DFT results

Au₄In₃Sb₃ (P3m1) was studied in r2SCAN, where its number of electrons in occupied 5d states per Au atom equals 9.6, its centroid of the occupied Au 5d PDOS (EF = 0) equals -5.22 eV, its number of electrons in occupied 5s states per In atom equals 1.3, its centroid of the occupied In 5s PDOS (EF = 0) equals -5.54 eV, its number of electrons in occupied 5p states per In atom equals 1.9 and its centroid of the occupied In 5p PDOS (EF = 0) equals -4.01 eV. (NH₄)₂TiP₄O₁₃ (P1̄) was studied in r²SCAN+rVV10, where its density of states effective mass of holes equals 13 m0, its 300 K effective density of valence-band states NV equals 1.1e+21 per cm³ and its VB1–VB2 splitting equals 0.00 eV.